We ran PET-OMat-S (machine-learned potential) on neutral Vac_Rh (next to 2 Ga, 8 Rh and 2 V) in VRh6Ga (space group #123) (32-atom cell, chemical potentials of the pure elements) and found that its formation energy is 1.9 eV.

We ran HSE06+D3 on WMoS3Se (space group #31) and found that its volume is 18 Å³/atom.

When neutral V_Ti in Ti2RuAl3 (space group #194) (36-atom cell, chemical potentials of the pure elements) is calculated with rev-vdW-DF2 (remark: doubtful: it includes the strain energy of another functional's geometry), the formation energy is 2.6 eV.

When Cu2FeSiSe4 (space group #42) is calculated with HSE06 hybrid DFT, the theoretical widest gap near the Fermi level is 1.827 eV, the theoretical gap between filled and empty levels is 1.827 eV and the largest spin moment on one atom is 3.457 μB.

We ran HISS on a (110)-oriented Al2NP surface (space group #26) (15.1 Å thick film) and found that its electron affinity is 3.3 eV.

When neutral V_Ga in Y3Zn2Ga (space group #164) (cell size N_atoms = 36) is calculated with DFT (PBEsol), the density of states within about 0.4 eV of the Fermi level is 0.845 states/eV per atom.

When neutral V_Sb (site 3 of 3) in AgSn2Sb3 (space group #9) (36-atom cell, chemical potentials of the pure elements) is calculated with DFT-LDA (remark: doubtful: it includes the strain energy of another functional's geometry), the formation energy is 1.1 eV.

We ran DFT (PBEsol) on Hg2Al3GaSe4Te4 (space group #5) and found that its electron effective mass is 0.14 m_e.

We ran r2SCAN meta-GGA on ZnCdSn2Sb4 (space group I-4) and found that its energy of mixing from ZnSnSb2 and CdSnSb2 in the I-42d structure is 4.604 meV/atom.

We ran r2SCAN meta-GGA on a (110)-oriented Mg2La3In surface (space group #123) (13.8 Å thick film) and found that its work function is 3.3 eV.

When IrGaAl4 (space group #141) is calculated with r2SCAN meta-GGA, the lattice constant a is 5.955 Å, the lattice constant c is 11.81 Å, the density is 5.864 g/cm³, the mean distance to the nearest neighbour is 2.534 Å and the shortest distance between two atoms is 2.515 Å.

We ran DFT-LDA on P_Se in Y2TeSe (space group #160) (substituted fraction x = 1/7) (remark: doubtful: it includes the strain energy of another functional's geometry) and found that its substitution energy is 0.0 eV.

When a (11-20)-oriented ZrTiC2 surface (space group #166) (8.0 Å thick film) is calculated with DFT (PBEsol), the surface energy is 3.6 J/m2.

When neutral Hf_Zr in Hf3Zr3GaBi2 (space group #189) (27-atom cell, chemical potentials of the pure elements) is calculated with DFT (PBEsol), the formation energy is 0.4 eV.

We ran DFT (PBEsol) on Sc7Ga5Ge6O30 (space group P1) and found that its transverse speed of sound in a polycrystal is 3.638 km/s and its elastic Debye temperature is 530.5 K.

We ran HSE06 hybrid DFT on neutral Bi_i in Na2LaBiTe4 (space group #10) (cell size N_atoms = 32) (remark: doubtful) and found that its theoretical widest gap near the Fermi level is 0.371 eV.

When a (100)-oriented Ti2Se surface (space group #12) (13.7 Å thick film) is calculated with r²SCAN+SOC, the density of states within about 0.2 eV of the Fermi level is 0.927 states/eV per atom.

When the (100) surface of BaZnAl3 (space group I-4m2) (13.4 Å film) is calculated with DFT-LDA (remark: doubtful: the k-mesh, or the interpolation on it, may be too coarse), the density of states within about 0.2 eV of the Fermi level is 0.469 states/eV per atom.

We ran optB86b-vdW on Y3NiZn2Al3 (space group #189) and found that its density of states within about 0.2 eV of the Fermi level is 0.689 states/eV per atom.

We ran OFR2 on Hg substituting for Al (site 1 of 2) in Nb12MoAl3 (space group Pmmm) (1 in 6) and found that its density of states within about 0.4 eV of the Fermi level is 0.980 states/eV per atom.

We ran DFT (PBEsol) on a (100)-oriented Nb3N surface (space group #62) (13.7 Å thick film) and found that its surface energy is 2.6 J/m2.

When a (100)-oriented InGa2As2Sb surface (space group #119) (6.3 Å thick film) is calculated with HSE12 (remark: doubtful: it includes the strain energy of another functional's geometry), the surface energy is 0.6 J/m2.

When SrCaPtAu (space group F-43m) is calculated with DFT (PBEsol), the lowest optical phonon at the zone centre (negative if imaginary) is 51.09 cm⁻¹.

We ran r2SCAN meta-GGA on neutral B_i in Co2AuSe4 (space group #141) (cell size N_atoms = 28) and found that its largest shift of a host atom is 1.431 Å.

We ran DFT (PBEsol) on neutral V_S (next to 2 Ag, 1 Cr and 2 Ti) in AgCrTiS4 (space group #3) (cell size N_atoms = 28) and found that its net spin moment of the cell is 12 μB and its largest spin moment on one atom is 2.639 μB.

We ran r2SCAN meta-GGA on YB (space group #63) and found that its volume is 18 Å³/atom.

When a (001)-oriented KLiO surface (space group #64) (6.4 Å thick film) is calculated with HLE16, the theoretical smallest direct gap is 2.859 eV.

When Cd2Zn2Se3Te (space group #160) is calculated with SevenNet-0 (machine-learned potential), the shear modulus (Hill average) is 15.18 GPa, the Young's modulus (Hill average) is 40.98 GPa, the elastic constant C11 is 68.87 GPa, the elastic constant C12 is 34.92 GPa, the elastic constant C13 is 31.74 GPa and the elastic constant C33 is 75.78 GPa.

We ran HSE06 hybrid DFT on In_Ga in Ga2Se2Te (space group #109) (substituted fraction x = 1/12) and found that its theoretical widest gap near the Fermi level is 2.567 eV and its theoretical gap between filled and empty levels is 2.567 eV.

We ran mBEEF on Ti3InAl4N8 (space group P3m1) and found that its magnetic moment is 0.2 μB/atom.

We ran DFT (PBEsol) on neutral Ni_In (next to 6 In, 2 Ni and 6 Rh) in Rh5NiIn6 (space group #10) (cell size N_atoms = 24) and found that its density of states within about 0.4 eV of the Fermi level is 0.529 states/eV per atom.

We ran HSE06 hybrid DFT on a (100)-oriented Ga2Al3As3Sb2 surface (space group #119) (8.3 Å thick film) and found that its theoretical band gap is 1.3 eV.